Calculations on La7Ni16 (I-42m) with r2SCAN meta-GGA yield a bulk modulus of 106 GPa. With r2SCAN meta-GGA, we obtain for HfPdAu₂ (Pmmn) a bulk modulus of 175 GPa. With r2SCAN meta-GGA, we obtain for V5NiPt4 (P4/mmm) a bulk modulus of 214 GPa. Calculations on Sr₆PdAu (R-3) with r2SCAN meta-GGA yield a bulk modulus of 18 GPa. With r2SCAN meta-GGA, we obtain for Ca3Ge (Cmcm) a bulk modulus of 28 GPa. Calculations on Sr₂Pt₄Al₅ (Fmmm) with r2SCAN meta-GGA yield a bulk modulus of 82 GPa. Calculations on MgTi₄S₈ (C2/m) with r2SCAN meta-GGA yield a bulk modulus of 56 GPa. With r2SCAN meta-GGA, we obtain for Ta₅Al (Cmmm) a bulk modulus of 189 GPa.